At the HSE06 hybrid DFT level, monoclinic Nb₄Ge₃Sn in Pm (remark: without LO-TO splitting) shows a highest zone-center phonon of 292 cm⁻¹.
At the DD-RSH-CAM level, orthorhombic Sr₂Lu₂AgAuS₆ in Amm2 shows a calculated band gap of 3.14 eV.